Computed values

Calculations on Ba5SrMg4 (P4/mmm) with vdW-DF2 yield a near-Fermi-level density of states (DOS, window half-width ≈ 0.4 eV) of 1.119 states/eV per atom.